Calculated properties

Compound, Symmetry, Case, Functional, δ_IS(¹¹⁹Sn) [mm/s]
Ca2Zn3Sn6, #63, element: Sn, "r²SCAN, calibrated", 2.15